Calculated properties

r2SCAN+D3(BJ) predicts that InS (#194) (started as P63/mmc) (remark: doubtful: it includes the strain energy of another functional's geometry) has a formation energy per atom of -0.75 eV per atom. In experiments on InS (Pnnm), the formation enthalpy is -133.9 kJ/mol (298 K).
PBEsol gives Ga₂SbAs (#160) (remark: doubtful) a density of states within about 0.2 eV of the Fermi energy of 0.029 states/eV per atom.
r²SCAN gives SnO2 (Pbcn) (on the lattice of PbO2) a θ_D from the mean sound velocity of 466.0 K. Experiment gives unstrained SnO2 (rutile, P42/mnm) a Debye temperature of 554.8 K (298 K, from elastic constants, Hill average of measured single-crystal constants).
PBEsol gives Sn₄S₅Se₃ (#8) (-0.8% biaxial strain in the (001) plane) an average electron effective mass of 0.32 m0.